| Crystal | Symmetry | Case | Functional | Remark | Step dipole moment per repeat unit (positive when it reduces the work function) [D] |
|---|---|---|---|---|---|
| Pt | Fm-3m, cubic | type-B ledge (close-packed, with a triangular microfacet as its riser) on the (111)-oriented surface, no reconstruction, monolayer-high, from the (221) vicinal surface with 8.0 Å wide terraces | DFT-PBEsol | such dipoles came out smaller than the few measured ones | 0.177 |